First-principles data

| formula | symmetry | method | net magnetic moment μ [μ_B/atom] |
|---|---|---|---|
| MoBe12 intermetallic | I4/mmm, tetragonal | r²SCAN | 0.0 |